DFT results

Within r2SCAN+rVV10, EtSH adsorbed on fluorinated hexagonal La2O3(0001), with 15.0 F per nm² (intact molecule, surface coverage 0.83 nm^-2) (remark: one of several forms of this termination; the surface is metastable, as it has a lower form) is found to have a shortest bond from adsorbate S to surface La of 3.11 Å.